Ni at the Rh(111)/TiN(111) coincidence interface with Ti-terminated TiN, substituting on the most compressed Rh site, one solute atom per 1.00 nm², matched at 16:13 surface cells, rotated by 13.9°, TiN strained by -0.4% and -0.4% / DFT-r2SCAN (remark: not checked against measurements; an idealized interface, with no sites tried inside the TiN) / impurity segregation energy with respect to the substitutional position in bulk Rh (negative = attractive): -0.12 eV
dissociative ionization channel e⁻ + Ir(O₂CH) → O₂CH⁺ + Ir + 2e⁻ (gas phase, rearranged cation) / CCSD(T)//ωB97X-D3(BJ) (remark: not checked against measurements; a ground state's spin is unsure) / minimum energy thermochemically required for the reaction at 0 K: 10.72 eV
r-TiO₂ (rutile phase), (110) film strained 50% of the way to the lattice of WO2, space group Imma, the ideal rutile cell's axes a ≤ b, single domain at 0 K and fixed strain / r2SCAN+rVV10 with PBEsol's Born charges and ε∞ (remark: this method missed its lab check; undoped rutile TiO2 comes out much too soft) / ΔD/(ε0 ΔE) normal to the film between E = ±1 MV/cm: 90.2 / field-induced polarization perpendicular to the film at 1 MV/cm: 7.90 μC cm⁻² / electrostatic energy density stored at 1 MV/cm along the film normal: 3.84 J/cm³
clean Cu(111), reaction MoO2Cl2 → MoOCl2* + O* (dissociative adsorption), 0.88 nm² cell / r2SCAN+rVV10 (remark: not checked against measurements; a structure isn't fully relaxed) / ΔE_rxn from the separated reactants to the product: -0.48 eV
Be-substituted rocksalt MgO (1 Be_Mg per 16-f.u. cell), (001) film at +2% biaxial strain, space group Cm / DFT-PBEsol (remark: not checked against measurements) / energy of the strained cell relative to the stress-free cell: 12.4 meV per formula unit / mean biaxial stress (negative if compressive): 5.1 GPa
amorphous Al2O3 with 7.2 OH per nm², reaction O-H* + WF6 → O-WF5* + HF at a full inhibitor layer of bis(dimethylamino)dimethylsilane (bound by SiMe2(NMe2)2 + H* → SiC4H12N* + C2H7N; 1.8 per nm²), less one molecule per cell,, 1.11 nm² cell / rev-vdW-DF2//r2SCAN+rVV10 (remark: not checked against measurements; one patch of a glass that a learned potential made; other bonds change too; the slab has a lower form) / reaction energy to the adsorbed products, relative to the separated reactants: -1.63 eV / reaction energy between isolated reactants and isolated products: -0.88 eV
clean Ru(0001), Cl atom (bonded to W) of intact adsorbed WCl5, coverage 0.99 per nm² / r2SCAN ΔSCF on r2SCAN+rVV10 geometries (remark: not checked against measurements; at best metastable, as a reacted form is lower; a charge-transfer final state, so the main line may lie higher) / Cl 2p3/2 BE shift (after adding the work function of the surface without adsorbates, reference: Cl attached to H in HCl vapor): -4.80 eV / core-hole screening part of the Cl 2p3/2 CLS relative to Cl bonded to H in an isolated HCl molecule, with the pre-adsorption surface work function added to the binding energy: -3.87 eV
low-density amorphous InGaZnO₄ (5.53 g/cm³), H atom (neighbours Zn at 1.75 Å (which has 3 O), Zn at 1.82 Å (3 O); nearest O at 2.48 and 2.60 Å) at interstitial H (charge 0; as H on metal; nearest metals Zn at 1.7 Å, Zn at 1.8 Å, Ga at 3.1 Å, Zn at 3.4 Å and Ga at 3.6 Å) / DFT-r2SCAN (remark: a learned potential made the glass; the structure isn't a minimum in HSE06; this form is never the stable one in HSE06) / integrated s spin density within the atom's PAW sphere: 0.145 electrons